r2SCAN+SOC predicts that the Nb₄GeC₂Sb (11-20) surface (P-6m2) (6.5 Å thick) (remark: doubtful: it includes the strain energy of another functional's geometry) has a specific surface energy of 2.07 J/m2.
PBEsol gives the Hf₃O (11-20) surface (P6₃22) (8.3 Å thick) a specific surface energy of 2.61 J/m2.
PBEsol+SOC gives the fluorite-type neptunium dihydride (111) surface (14.8 Å thick) (remark: not the ground state; doubtful: differences from other cells or methods may come from unequal k-meshes, smearings or other settings) a specific surface energy of 1.18 J/m2.
vdW-DF2 gives the SrSnS₂ (010) surface (P2₁/m) (10.4 Å thick) (remark: doubtful: it includes the strain energy of another functional's geometry) a specific surface energy of 0.63 J/m2.